Crystal  Space group  System  Theory  Remark  Result  experiment
orthorhombic GaRhHf  Pnma, #62  -  r²SCAN  -  electronic density of states near the Fermi level (within about 0.4 eV) 0.445 states/eV per atom  -
Pb4Hg3S6Se  R3m  -  WC  -  calculated lowest direct band-gap energy E$_{dir}$ 0.530 eV  -
PdPtCu4Zn6  I4/mmm  -  HISS  -  calculated bandgap 0.0 eV  -
cubic TiGe  P2$_1$3, #198  -  PBEsol+DMFT  -  maximum dynamically screened moment of a d shell in the paramagnetic state 0.196 μ_B; largest equal-time local magnetic moment of any d shell 1.642 μ_B; mass enhancement m*/m 1.171  -
tetragonal Hf$_2$CaSrO$_6$  P4/mmm, #123  at the lattice parameters of SrPbHf$_2$O$_6$  r²SCAN  -  mean nearest-neighbor separation 2.220 Å; mean distance between the calcium site and the 12 closest atoms 2.892 Å  -
orthorhombic YSCl  Pmmn, #59  -  GLLB-SC  doubtful  electron effective mass m* 1.54 m_e  -
C12H6Te6  C2/c  -  r2SCAN+D3(BJ)  -  hole effective mass m$_h$* harmonically averaged over directions 0.904 m_e  -
Nb2MoReSe8  P3m1  -2% biaxial strain in the (0001) plane  rev-vdW-DF2  -  calculated bandgap 0.0 eV  -
trigonal ScSiSe$_3$  P$\bar{3}$1m, #162  -  PET-OMAD-S+D3(BJ) (machine-learned potential)  -  B$_0$ 42 GPa  -
triclinic Ga$_3$Al$_5$P$_4$As$_4$  P1, #1  uniaxial strain ε = -1.5% along [100]  GGA-PBEsol  -  unit-cell parameter a 6.860 Å; unit-cell edge length b 7.056 Å; unit-cell edge length c 7.294 Å; crystal density 4.620 g/cm3; mean nearest-neighbor separation 2.523 Å; distance from arsenic to the closest atom in its first coordination shell 2.568 Å  -
baddeleyite-type TiO2  P21/c  +1% uniaxial strain along [010]  HSE  doubtful  electron effective mass m* 1.87 m_e  unstrained TiO2 (anatase, I41/amd): electron mass 1 m_e (single crystal)
TaWCo3Ni3  Amm2  -  r2SCAN+rVV10  -  electronic density of states near the Fermi level (within about 0.2 eV) 0.508 states/eV per atom  -
trigonal Y$_2$H$_2$FBr$_3$  P3m1, #156  -  r2SCAN+D3(BJ)  -  E$_f$ -2.2 eV/atom  -
tetragonal NiAg$_2$W$_3$  P4/mmm, #123  at the lattice parameters of W$_3$Ir$_2$Ni  r2SCAN+rVV10  -  electronic density of states near the Fermi level (within about 0.2 eV) 0.938 states/eV per atom  -
NiAs-type BaO  P6$_3$/mmc, #194  -0.8% (11$\bar{2}$0) biaxial strain  DFT-LDA  -  mean atomic volume 19 A^3/atom  -
trigonal Pd$_3$Fe$_7$  P3m1, #156  at the lattice parameters of Fe$_7$Co$_3$  GGA-PBEsol  doubtful: it relaxed to a cell whose proportions differ from the given one's by over 8%  net spin moment 0.1 μB per atom  -
cubic CSe$_2$  Pa$\bar{3}$, #205  under 1.5 GPa pressure  DFT-LDA  -  electron effective mass m* 1.21 m_e  -
L10 PdNi  -  -  r²SCAN  -  calculated bandgap 0.0 eV  -
orthorhombic InAg$_6$Cu$_2$  Immm, #71  -  SOGGA11  -  mean atomic volume 18 A^3/atom  -
Mg3Pt4Al  I4/mmm  -  HSE  -  E$_f$ -1.1 eV/atom  -
monoclinic PdRhCoY$_4$  P2/m, #10  -  GAM  -  calculated bandgap 0.0 eV  -
trigonal Hg$_5$Mg$_3$S$_7$Se  P3m1, #156  -  HSE  -  calculated lowest direct band-gap energy E$_{dir}$ 0.572 eV  -
tetragonal ordered Ta$_{0.8}$Nb$_{0.2}$C  I4/m, #87  -  r²SCAN  -  mean atomic volume 11 A^3/atom  -
tetragonal PbCu$_7$  I4/mmm, #139  -  HISS  doubtful: it relaxed to a cell whose proportions differ from the given one's by over 8%  B$_0$ 106 GPa  -